First-principles data

Compound; Symmetry; Functional; States at the Fermi level [per eV per atom]
Ga4BiSb2Te; I-42m; r2SCAN+rVV10; 0.34
Zr4CO; Pnc2; r2SCAN; 0.66
Ca5P9; Fdd2; r2SCAN; 0.31
orthorhombic CaMgBi3; Pbcm; r2SCAN+rVV10; 0.48
Ti5Mn4Sn; P4/mmm; r2SCAN; 0.93
MgNi3Sn2; P6/mmm; r2SCAN; 0.65
monoclinic K2Os3O5Cl7; C2/c; r2SCAN; 0.094
Ca4Mg3Cu2; C2/m; r2SCAN; 0.64
YRhCuGe2; I-4m2; r2SCAN; 0.66
La3Au8Sn3; Immm; r2SCAN; 0.41
orthorhombic Cs3MgBr6; Cmc21; r2SCAN+rVV10; 0.047
hexagonal La3Mg3PdIn2; P-62m; r2SCAN; 0.84
tetragonal Mn3Pd12Au; P4/mmm; r2SCAN; 0.87
La6SbP2S3; C2/m; r2SCAN+rVV10; 0.37
rhombohedral Rb2YTe3O12; R-3m; r2SCAN; 0.33
rhombohedral Sc4Zn3Si; R-3m; r2SCAN; 0.65